Computed values

* (213)-oriented BeGeAs2 surface in I-42d: DFT-r2SCAN (remark: may be polar) surface formation energy 1.06 J m-2
* (111)-oriented Cs2(N3)I surface in P4/mbm: r2SCAN+rVV10 surface formation energy 0.31 J m-2
* Heusler Rh2MnGe in Fm-3m, (211) surface: DFT-r2SCAN surface formation energy 1.77 J m-2
* (100)-oriented CuPSe2 surface in P21/c: r2SCAN+rVV10 surface formation energy 0.14 J m-2